We ran rVV10 on CoTeI (Pmmn) (at 3 GPa) and found that its lowest optical phonon at the zone centre (negative if imaginary) is 52.74 cm⁻¹.
When TiMgO3 (R32) is calculated with PET-OMAD-S (machine-learned potential), the lowest optical phonon at the zone centre (negative if imaginary) is -213.2 cm⁻¹.
When SnPbBi2O6 (R-3) is calculated with PET-MAD-S 1.6 (machine-learned potential), the lowest optical phonon at the zone centre (negative if imaginary) is 49.07 cm⁻¹.
When InZnIrZr (F-43m) (-1% uniaxial strain along [110]) is calculated with PBEsol, the lowest optical phonon at the zone centre (negative if imaginary) is 99.40 cm⁻¹.